Computed values

MgAlO(AsO4) (C2/c, monoclinic) / r2SCAN meta-GGA / distance to the next valence band: 0.12 eV
Lu6WO12 (R-3, rhombohedral) / r2SCAN meta-GGA / shear modulus: 75.4 GPa / Young's modulus: 196 GPa / Poisson ratio: 0.30 / density: 9.76 g/cm³ / hydrostatic bulk modulus: 165 GPa / universal anisotropy index: 0.37
Ag2CdSnS4 (Pc) / r2SCAN+rVV10 / mean Bader basin volume (Ag): 22.4 Å³ / mean Bader basin volume (Cd): 20.3 Å³ / mean Bader basin volume (Sn): 18.6 Å³ / mean Bader basin volume (S): 27.5 Å³
ordered Hf0.75Ti0.25Ir3 (P4/mmm, tetragonal) / r2SCAN meta-GGA / interband ε2 (0.5 eV): 50 / interband ε2 (0.75 eV): 30 / interband ε2 (1 eV): 29 / interband ε2 (1.25 eV): 42 / interband ε2 (1.5 eV): 22 / interband ε2 (2 eV): 22